Calculated properties

Ge2NbOF7 (space group Pc), (010) surface; r2SCAN+rVV10; surface energy per unit area 0.38 J/m2
HfMgAs₂ (010) (space group Pnnm); r²SCAN; surface energy per unit area 1.00 J/m2
MgCaCl₄ (001) (space group P2/m); r2SCAN+rVV10; surface energy per unit area 0.40 J/m2
MoLi₃O₄ (001) (space group I4̄2m); r2SCAN+U; surface energy per unit area 0.47 J/m2
Ba4Bi2Te (space group I-42d), (001) surface; r2SCAN+rVV10 (remark: may be polar); surface energy per unit area 0.64 J/m2
Cd₈Sb₂Te₅ (112̄) (space group C2/c); r2SCAN+rVV10 (remark: perhaps lowered by a distortion); surface energy per unit area 0.46 J/m2
face-centered cubic actinium (331); r²SCAN; surface energy per unit area 0.68 J/m2
Ti₃N (202̄3) (space group P6₃/mmc); r²SCAN; surface energy per unit area 2.23 J/m2
Rh3Sn (space group Pm-3m), (211) surface; r²SCAN; surface energy per unit area 1.73 J/m2
MnMg₂N₂ (101) (space group Ibca); r2SCAN+rVV10; surface energy per unit area 1.71 J/m2
CuNi₂MnMg₂ (110) (space group Cmcm); r²SCAN; surface energy per unit area 1.55 J/m2
Ba₄SiN₄ (111) (space group P4̄3n); r2SCAN+rVV10 (remark: may be polar); surface energy per unit area 0.69 J/m2